Computed values

calcium tungsten oxide CaW6O12 in R-3 by r2SCAN -> formation energy per atom -2.16 eV atom⁻¹
LiNbO2F2 in P21 by r2SCANh -> formation energy per atom -3.10 eV atom⁻¹
YCo3O6 in Pnma by r2SCAN -> formation energy per atom -1.95 eV atom⁻¹
La2CuSiAs in P63/mmc by r2SCAN -> formation energy per atom -1.13 eV atom⁻¹
scandium zinc boride Sc3ZnB5 in Cmcm by PBEsol -> formation energy per atom -0.76 eV atom⁻¹
GeSbSe in Pnna by r2SCAN+D4 -> formation energy per atom -0.15 eV atom⁻¹
Ca2PbZr3O9 in Pnma by r2SCAN -> formation energy per atom -3.29 eV atom⁻¹
zinc tin oxide ZnSn2O5 in Cmcm by HSE06 -> formation energy per atom -1.58 eV atom⁻¹